formula; case; method; remark; change in work function on coating [eV]
Cu(100) (clean surface); ordered monolayer of the alkyne C20H38 (R-C≡CH → RCC* + ½ H2, R = octadecyl), 4.51 molecules/nm², 2 per cell; BEEF-vdW on rev-vdW-DF2 geometries; "this kind of calculation missed its lab check; such changes were mostly too negative"; -1.63